Simulation summary

- B2 nickel monoaluminide: PBEsol+DMFT largest lasting moment of a d shell in the paramagnet 0.048 μB, largest instantaneous moment of a d shell 0.929 μB, mass enhancement of the quasiparticles 1.155
- Ca5Ge3 (I4/mcm), neutral Ca vacancy (5-fold site), 32-atom cell, Ge-rich: DFT-PBEsol defect formation energy 1.4 eV